Formula; Space group; Functional; N(E_F) [per eV per atom]
GaIn₂Y₂; C2/m, monoclinic; r²SCAN; 0.62